DFT results

Y₂LuNi₃In₃ (Amm2, No. 38) by WC -> electronic density of states near the Fermi level (within about 0.4 eV) 0.699 states/eV per atom
HfZr₅Al₆ (C2/m, No. 12), middle pair by DFT-HSE06 -> electronic density of states near the Fermi level (within about 0.4 eV) 0.516 states/eV per atom
In4GaAs4Sb (Cm), (010) surface, 4.3 Å film by DFT (LDA) -> calculated bandgap 1.5 eV
Ta3Nb2W5 (P2/m), neutral Nb-on-W antisite (next to 2 Nb, 2 Ta and 4 W), 40-atom cell by DFT-PBEsol -> electronic density of states near the Fermi level (within about 0.4 eV) 0.774 states/eV per atom
zinc metasilicate (Ibam, No. 72), silicon-site antimony (Sb_{Si}), 1 in 12 by AM05 (remark: doubtful: it includes the strain energy of another functional's geometry) -> ΔE_sub 5.7 eV
CaMn₂Bi₂ (P2₁/m, No. 11), (010) slab, 4.0 Å film by PBEsol+SOC (remark: not the ground state) -> electronic density of states near the Fermi level (within about 0.2 eV) 0.988 states/eV per atom, largest atomic spin magnetic moment 3.760 μB, magnitude of the largest atomic orbital magnetic moment 0.066 μB
ZrSiGe (Pm, No. 6) by DFT (LDA) -> electronic density of states near the Fermi level (within about 0.4 eV) 0.310 states/eV per atom
AuCoO2 (R-3m), (11-20) surface, 12.9 Å film by DFT-PBEsol -> net spin moment 0.1 μB/atom
Ti₄Co (I4/m, No. 87), (100) slab, 10.5 Å film by DFT-HSE06 (remark: doubtful: it includes the strain energy of another functional's geometry) -> specific surface energy 2.2 J/m²
Co₂Cu₅ (C2/m, No. 12) by HSE12s -> calculated bandgap 0.0 eV
Mg₂Zn₂Al (P4/mbm, No. 127), (100) slab, 6.6 Å film by DFT-r2SCAN -> specific surface energy 1.0 J/m²
Sr₂MgRhO₆ (I4/m, No. 87) by MACE-MPA-0 (machine-learned potential) (remark: not the ground state; without LO-TO splitting) -> top zone-centre optical mode 660 1/cm
Mg₂Cu₃Zn (P6₃/mmc, No. 194), zinc-site lithium (Li_{Zn}), 1 in 6 by DFT-PBEsol -> ΔE_sub 0.5 eV
Ga3As2Sb (R3), neutral Sb interstitial, 24-atom cell, from the pure elements by DFT-HSE06 (remark: doubtful: it includes the strain energy of another functional's geometry) -> E_form 3.8 eV
Ag₄SnSe₅ (I4/m, No. 87), (001) slab, 5.5 Å film by DFT-PBEsol -> specific surface energy 0.3 J/m²
VWSn (I4/mmm), (101) surface, 12.5 Å film by r²SCAN+SOC (remark: doubtful: it includes the strain energy of another functional's geometry) -> specific surface energy 2.1 J/m²